{"formula": "OH-terminated amorphous SiO2 (4.1 OH nm⁻²)", "case": "C atom (in a molecule with no bond to the surface; bonded to 2 H, N and C; one of 2 alike) of intact adsorbed trimethyl(pyrrolidino)silane, surface coverage 0.69 nm⁻²", "xc": "PBEsol ΔSCF on r2SCAN+rVV10 geometries", "remark": "its lab check passed, but had no case like this; one small patch, and a learned potential made the glass; the surface is metastable, as it has a lower form; at best metastable, as a reacted form is lower", "C 1s binding energy (referenced to the vacuum level of the adsorbate-free surface, calibrated to one measured line) [eV]": 291.05}
{"formula": "O-precovered Ru(0001) (0.25 ML, hcp sites, 2×2)", "case": "C atom (bonded to F and 2 C, and to Ru of the surface; one of 2 alike) of intact adsorbed hexafluorobutadiene, surface coverage 0.99 nm⁻²", "xc": "RPBE ΔSCF on r2SCAN+rVV10 geometries", "remark": "its lab check passed, but had no case like this; at best metastable, as a reacted form is lower; a bond of the surface opens", "C 1s core-level binding energy relative to E_F (calibrated against one experimental peak) [eV]": 286.00}
{"formula": "clean amorphous InGaZnO4 surface", "case": "C atom (bonded to 3 H and C; 0.5 Å above the adsorbate-free surface's top heavy atom; one of 3 alike) of intact adsorbed Si(OEt)4, surface coverage 0.86 nm⁻²", "xc": "HSE06 ΔSCF on r2SCAN+rVV10 geometries", "remark": "its lab check passed, but had no case like this; one small patch, and a learned potential made the glass; at best metastable, as a reacted form is lower", "C 1s binding energy (referenced to the vacuum level of the adsorbate-free surface, calibrated to one measured line) [eV]": 290.26}
{"formula": "clean Mo(110)", "case": "C atom (in C4H9S; bonded to 3 H and C) of reacted BuSH (split into C4H9S (on Mo) and H (on Mo)), surface coverage 0.89 nm⁻²", "xc": "RPBE ΔSCF on r2SCAN+rVV10 geometries", "remark": "its lab check passed, but had no case like this; other products may be lower; the hole is probably overscreened in this small cell", "C 1s core-level binding energy relative to E_F (calibrated against one experimental peak) [eV]": 284.83}